{"formula": "MoZrNa₂O₆", "sg": "#146", "xc": "LAK", "remark": "doubtful: it includes the strain energy of another functional's geometry", "formation enthalpy [eV atom⁻¹]": -2.69}
{"formula": "GaIn₂As₂Sb", "sg": "#107", "xc": "DFT (PBE)", "formation enthalpy [eV atom⁻¹]": 0.05}
{"formula": "VTa₃Se₁₀", "sg": "#38", "xc": "DFT (PBEsol)", "formation enthalpy [eV atom⁻¹]": -0.27}
{"formula": "Ba2CeMoS6", "sg": "P4/mmm", "xc": "LAK", "remark": "doubtful: it includes the strain energy of another functional's geometry", "formation enthalpy [eV atom⁻¹]": -1.69}
{"formula": "ordered Ge₀.₇₅Si₀.₂₅", "sg": "#115", "xc": "DFT-LDA", "formation enthalpy [eV atom⁻¹]": 0.01}
{"formula": "GeSi₁₁", "sg": "#8", "xc": "DFT (PBEsol)", "formation enthalpy [eV atom⁻¹]": 0.01}
{"formula": "ScB₃N₄", "sg": "#12", "xc": "rev-vdW-DF2", "formation enthalpy [eV atom⁻¹]": -1.12}
{"formula": "ordered TiS₁.₅Se₀.₅", "sg": "#156", "xc": "PBE+D3(BJ)", "formation enthalpy [eV atom⁻¹]": -1.34}
{"formula": "MoTiSi", "sg": "#216", "xc": "r2SCAN meta-GGA", "formation enthalpy [eV atom⁻¹]": 0.33}
{"formula": "ZrSi₅C₅Sn", "sg": "#143", "xc": "PET-OMat-S (machine-learned potential)", "formation enthalpy [eV atom⁻¹]": 0.31}
{"formula": "ZrO₂", "sg": "#12", "xc": "AM05", "remark": "doubtful: it includes the strain energy of another functional's geometry", "formation enthalpy [eV atom⁻¹]": -3.35, "lab value": "ZrO2 (monoclinic, P21/c): formation enthalpy = -263.1 kcal/mol (298 K)"}
{"formula": "SnBi₂PbO₆", "sg": "#146", "xc": "DFT (PBE)", "formation enthalpy [eV atom⁻¹]": -1.24}
{"formula": "NaAgCl2", "sg": "R3m", "xc": "WC", "formation enthalpy [eV atom⁻¹]": -1.14}
{"formula": "GeGa₃SbSe₇", "sg": "#156", "xc": "r2SCAN meta-GGA", "remark": "doubtful: it includes the strain energy of another functional's geometry", "formation enthalpy [eV atom⁻¹]": -0.37}
{"formula": "BaSrCrBiSe6", "sg": "F-43m", "xc": "SevenNet-l3i5 (machine-learned potential)", "formation enthalpy [eV atom⁻¹]": -0.83}
{"formula": "ordered CdS₀.₅Se₀.₅", "sg": "#129", "xc": "PET-OMat-S (machine-learned potential)", "remark": "doubtful: it includes the strain energy of another functional's geometry", "formation enthalpy [eV atom⁻¹]": -0.49}